Calculated properties

FeIr₆Al (P4/mmm, No. 123), 120° spiral spin structure | DFT (PBEsol) (remark: doubtful) | net magnetization: 0.0 μB/atom
CrAu₂Ni (I-4m2, No. 119) | DFT (LDA) | net magnetization: 0.0 μB/atom
NiGaO3 (P63/mmc), on the lattice of MnGaO3 | DFT (PBEsol) | net magnetization: 0.2 μB/atom
NbCo4B2 (Cmmm), spins ferromagnetic | BEEF-vdW | net magnetization: 0.4 μB/atom
GdScCu₄ (P2₁/m, No. 11) | hybrid DFT (HSE06) | net magnetization: 1.3 μB/atom
GdTlS₂ (R-3m, No. 166) | ωB97X | net magnetization: 1.8 μB/atom
MnC₁₈N₅H₁₆O₄ (P-1, No. 2), +4.5% strain along [001], no Poisson relaxation | DFT (r2SCAN) | net magnetization: 0.1 μB/atom
CdMnOS (Pmmn), spins parallel | DFT (PBEsol) | net magnetization: 1.1 μB/atom